Crystal, System, Method, Remark, Result
Cu2O(100) with 5.6 bridging OH/nm² (model of native copper oxide), "reaction RuCpEt(CO)2 → Ru(C5H5)(CO)2* + Et* (RuCpEt(CO)2 = dicarbonyl(cyclopentadienyl)(ethyl)ruthenium), supercell area of 1.43 nm²", r2SCAN+rVV10, the path runs on past a lower product, "Ru-O distance of the bond formed in the reaction, in the product geometry 2.33 Å; C-Cu distance of the bond formed in the reaction, in the product geometry 1.93 Å"
"monoclinic ZrO2(-111), hydroxylated (4.5 bridging OH per nm²)", "reaction O-H* + Ru(dmpd)2 → O-Ru(dmpd)* + Hdmpd (Ru(dmpd)2 = bis(2,4-dimethylpentadienyl)ruthenium), supercell area of 1.33 nm²", r2SCAN+rVV10, -, "Ru-O distance of the bond formed in the reaction, in the product geometry 1.90 Å"
amorphous SiO2 with 4.1 OH per nm², "reaction Ru(PhEt)(Et-chd) → Ru(PhEt)* + Et-chd (with further changes of bonds; Ru(PhEt)(Et-chd) = (1-ethyl-1,4-cyclohexadiene)(ethylbenzene)ruthenium), 1.45 nm² cell", r2SCAN+rVV10, one patch of a glass that a learned potential made; other bonds change too; the slab has a lower form, "Ru-O distance of the bond formed in the reaction, in the product geometry 1.97 Å"
hydroxylated α-Al2O3(0001) with 15.3 bridging OH/nm², "reaction O-H* + RuCp2 → O-Ru(C5H5)* + CpH (first ligand exchange), surface supercell of 1.37 nm²", r2SCAN+rVV10, -, "Ru–O distance for the bond formed in the reaction, in the product 2.08 Å"
amorphous WO3 with 4.1 OH/nm² (model of the native oxide on W), "reaction Ru(dmbd)(CO)3 → Ru(dmbd)(CO)2* + CO (Ru(dmbd)(CO)3 = tricarbonyl(2,3-dimethylbutadiene)ruthenium), supercell area of 1.46 nm²", r2SCAN+rVV10, one patch of a glass that a learned potential made, "Ru-O distance of the bond formed in the reaction, in the product geometry 2.22 Å"